Simulation summary

intermetallic TiAl$_{5}$ (C2/m), (010) facet, 4.3 Å film by DFT (PBEsol) → electronic DOS in a window of about ±0.2 eV centered on the Fermi energy 0.445 states/eV per atom